Ba₂ZrO₂Se₂ in I4/mmm was studied in GGA-PBEsol (remark: without LO-TO splitting), where its highest optical phonon frequency at Γ equals 345 cm^-1.
Within PET-MAD-S 1.6 (machine-learned potential), In6IrTeSe in P-62c (remark: without LO-TO splitting) is found to have a highest optical phonon frequency at Γ of 160 cm^-1.